Simulation summary

substitutional Mg on the Al site at the Σ3 (112)[1-10] symmetric tilt grain boundary of CsCl-type IrAl, preferred segregation site, areal solute density 1/0.88 nm⁻² by r²SCAN → shortest Mg-Ir distance from the solute 2.65 Å, shortest Mg-Al distance from the solute 3.01 Å, Bader charge of the Mg solute 1.64 e, Voronoi volume of the Mg solute 14.8 Å³